DFT results

We ran r2SCAN meta-GGA on NdIrSi3 (space group I4mm) (plane: (0 0 1), along: 1 0 0) and found that its peak shear stress of the perfect crystal on (001) along the a axis is 15.2 GPa and its shear strain γ at the maximum of the stress–strain curve is 26 %.